Simulation summary

HSE06 gives Si on Hf's site near the interface of HfO2/SiO2 on Si(001) (0.2 Å into the amorphous SiO2 from interface 3, the second interface of SiO2 with HfO2, at a site bonded to 6 O) (remark: one site in one model) a total spin moment in charge state 0 of 0.00 μB, a shortest bond distance from the Si atom, to a neighbouring O, charge state 0 of 1.619 Å and a net atomic charge on the Si atom from IAO population analysis, charge state 0 of 1.80 e.
r²SCAN predicts that calcium at the Σ3 (110) twist boundary in body-centered cubic molybdenum (one solute atom per 0.84 nm²) (remark: this method missed its lab check) has a min E$_{seg}$ vs. substitutional solute in bulk Mo (E$_{seg}$ < 0: segregation favored) of -0.07 eV.
PBEsol at r2SCAN's lattice predicts that a S atom occupying an O lattice site next to a Mg atom occupying a Ga lattice site in β-Ga$_{2}$O$_{3}$ (charge +3, at a 6-fold site of Ga and a 3-fold site of O, C1 symmetry) has a mean separation of the defect's sulfur atom from 2 neighbouring oxygen atoms of 1.610 Å.
r2SCAN+rVV10 predicts that the reaction Si-O + HBr → Si-Br + H-O of one molecule with one Si-O bond in amorphous HfSiO4 (at one 1.61 Å bond picked for a low transition state, with the attacked Si bonded to 4 O, and the leaving O to 1 Si and 1 Hf at an angle of 109° to the bond) (remark: not checked against measurements; a learned potential made the glass; other bonds change too; the search is unsure in glasses with a metal; the molecule is no longer intact at the start) has an energy of the molecular precursor state relative to the gas-phase molecule plus the empty glass of -0.27 eV.
ωB97M-V on a saddle from the learned potential OrbMol-v2 predicts that the gas-phase abstraction pathway from In(CH$_{3}$)$_{3}$ + Br to In(CH$_{2}$)(CH$_{3}$)$_{2}$ + HBr (remark: not checked against measurements; DFT didn't confirm this saddle) has a ΔE$_{el}$(TS) vs. isolated reactants for the S = 1/2 path of 33.1 kJ/mol.
r²SCAN gives an O atom (bonded to 3 In and 1 Zn; 3.50 Å from the defect) at an O vacancy holding two H (charge +2; as one H on metal and a hydroxyl; the missing O was bonded to 1 In and 2 Zn; nearest metals Zn at 1.7 Å, In at 2.1 Å, Zn at 2.5 Å, In at 3.4 Å and In at 3.5 Å) in amorphous In-Zn oxide (In:Zn = 2:1) (remark: not checked against measurements; a learned potential made the glass; without the cell's charged background, about 0.2 eV higher per unit of positive charge; with the core hole its sign may differ) a ΔE$_{B}$(O 1s, initial state) with respect to the pristine-film O average of 0.18 eV and a change in the atom's initial-state O 1s binding energy on introducing the defect of 0.45 eV.
HSE06 predicts that an In vacancy near the interface of pseudomorphic In0.5Ga0.5As on InP(001) (8.1 Å into the In0.5Ga0.5As from interface 1, at a site bonded to 4 As) (remark: one site in one model; a metastable level; this method missed its lab check) has a trap energy E$_{T}$ − E$_{v}$ in In$_{0.5}$Ga$_{0.5}$As band-edge reference, vertical transition -1 → -2 of 0.52 eV, a reorganisation energy released in charge state -2 after vertical charge transition from -1 of 0.17 eV, a trap energy E$_{T}$ − E$_{v}$ in In$_{0.5}$Ga$_{0.5}$As band-edge reference, vertical transition -2 → -1 of 0.19 eV, a reorganisation energy released in charge state -1 after vertical charge transition from -2 of 0.16 eV and a total mass-weighted displacement, -1/-2 of 3.9 amu^½ Å.
LAK on r2SCAN geometries gives a Ga atom (bonded to 4 O at 1.81 to 1.90 Å) (the lower in coupling of 2 such) in amorphous In-Ga-Zn oxide (In:Ga:Zn = 1:4:1) (defect-free, quenched sample 5) (remark: such values missed their lab check; a learned potential made the glass) a ⁷¹Ga QCC (C_Q) of 9.9 MHz.